* SrCaCr2O8 (I-4m2), neutral Cr vacancy (site 1 of 2), 36-atom cell: DFT (r2SCAN) computed widest gap near the Fermi level 1.836 eV, computed gap between filled and empty levels 1.836 eV
* CoNiAs (F-43m), (110) surface, 5.7 Å film: DFT-LDA (remark: doubtful: it includes the strain energy of another functional's geometry) surface energy 1.70 J/m2
* Fe6Ga2Al (C2/m): DFT (r2SCAN) density of states within about 0.4 eV of the Fermi level 0.392 states/eV per atom, spin polarisation near the Fermi level -31.48 %, largest spin moment on one atom 2.719 μB
* ordered Al₀.₆₂₅Ga₀.₃₇₅P₀.₅As₀.₅ (#8): PET-OMAD-S (machine-learned potential) formation energy -0.23 eV/atom
* Pb₂CdSTe₂(112̄0) surface (#164), 13.0 Å thick film: hybrid DFT (HSE06) (remark: doubtful: the cells may differ in a second way, such as a distortion that only some of them made, so their differences needn't come from the stated change) ionization energy 5.17 eV
* SrMg₂F₆(112̄0) surface (#162), 5.2 Å thick film: DFT (PBEsol) mean distance to the nearest neighbour 1.963 Å, distance between the film's outermost nuclei 4.218 Å, shortest distance between two atoms 1.862 Å
* CoPt₂O₆ (#162): DFT (PBEsol) density of states within about 0.2 eV of the Fermi level 0.631 states/eV per atom, spin polarisation near the Fermi level -22.29 %, shear modulus (Hill average) 66.00 GPa, Young's modulus (Hill average) 172.8 GPa, elastic constant C11 293.6 GPa, elastic constant C12 114.9 GPa
* ScCr₆Ge₆(101̄1) surface (#191), 7.6 Å thick film: SevenNet-l3i5 (machine-learned potential) surface energy 1.61 J/m2
* AgCu₇(100) surface (#139), 3.7 Å thick film: DFT (r2SCAN) mean distance to the nearest neighbour 2.454 Å, distance between the film's outermost nuclei 2.845 Å, shortest distance between two atoms 2.405 Å
* Rb₃Mn₂Br₇(100) surface (#139), 7.9 Å thick film: DFT (r2SCAN) (remark: not the ground state) surface energy 0.18 J/m2
* In3Se2S2 (C2/m), (001) surface, 19.9 Å film: DFT (r2SCAN) density of states within about 0.2 eV of the Fermi level 0.201 states/eV per atom
* Mg₃Sc₄Rh (#123), neutral missing Sc atom (v_Sc) (12-fold site), 32-atom supercell: DFT (r2SCAN) mean outward shift of the defect site's first shell of neighbours -0.071 Å, largest shift of a host atom 0.123 Å
* Mg₂InVO₆ (#146), neutral missing In atom (Va_In), 40-atom supercell: hybrid DFT (HSE06) computed gap between filled and empty levels 1.863 eV, net spin moment of the cell 3 μB, largest spin moment on one atom 0.631 μB
* AuSn₄Sb₃(010) surface (#31), 8.0 Å thick film: r2SCAN+SOC ionization energy 4.63 eV
* HfV₅ (#10): SOGGA density of states within about 0.4 eV of the Fermi level 1.597 states/eV per atom
* ScHfPt₆ (#123): r2SCAN+rVV10 density of states within about 0.4 eV of the Fermi level 0.439 states/eV per atom
* LaCrF6 (Fm-3m): RS-DDH net magnetic moment 0.38 μB/atom
* Co₄Ni₃ (#176): DFT (PBEsol) net magnetic moment 1.21 μB/atom
* LaFeSi2 (Cmcm), (100) surface, 10.3 Å film: hybrid DFT (HSE06) net magnetic moment 0.70 μB/atom
* MgPt₂Zn₂Ga₂ (#166): DFT (r2SCAN) lattice constant a 4.329 Å, lattice constant c 20.55 Å
* Zr₅NiZn₄(101) surface (#123), 9.6 Å thick film: DFT-LDA (remark: doubtful: it includes the strain energy of another functional's geometry) surface energy 2.04 J/m2
* ThPb3, (111) film, about 11 Å thick, with In for the outermost Pb: DFT (r2SCAN) computed band gap 0.00 eV
* ordered PtS₀.₇₅Se₁.₂₅, Sb at the Pt position (Sb_Pt) (site 3 of 4) in a sheet, 1 in every 12 substituted: DFT (r2SCAN) lattice constant a 3.642 Å, lattice constant b 12.63 Å, height between the outermost atoms 2.980 Å, mean distance from the doped site to its 6 nearest neighbours 2.694 Å, change in area per atom 0.220 %
* SrMg₁₁Ni (#12), neutral missing Ni atom (v_Ni), 52-atom supercell: hybrid DFT (HSE06) density of states within about 0.4 eV of the Fermi level 0.452 states/eV per atom
* Sc₄IrNi₂(0001) surface (#166), 14.4 Å thick film: hybrid DFT (HSE06) density of states within about 0.2 eV of the Fermi level 0.376 states/eV per atom
* LaRuGe₃(100) surface (#107), 8.8 Å thick film: DFT (r2SCAN) density of states within about 0.2 eV of the Fermi level 0.465 states/eV per atom
* Sr₂TiCrO₆ (#225): hybrid DFT (HSE06) largest spin moment on one atom 1.928 μB
* LiLuPdGe (F-43m), neutral Ge vacancy, 32-atom cell: DFT (r2SCAN) mean outward shift of the defect site's first shell of neighbours 0.021 Å, largest shift of a host atom 0.064 Å
* ordered BeAg₂Si₀.₅Ge₀.₅Te₄ (#38): PET-OMat-S (machine-learned potential) volume 29.2 Å³/atom
* ordered Cd₀.₂₅Hg₀.₂₅Zn₀.₅Te (#38): hybrid DFT (HSE06) computed widest gap near the Fermi level 1.190 eV, computed gap between filled and empty levels 1.190 eV
* MgScIrNi(110) surface (#216), 4.4 Å thick film: vdW-DF3-opt2 density of states within about 0.2 eV of the Fermi level 0.449 states/eV per atom
* CaCuW₂O₈ (#2), neutral missing O atom (v_O) (site 3 of 4), supercell size: 36 atoms, reference: pure elements: DFT (r2SCAN) formation energy 3.84 eV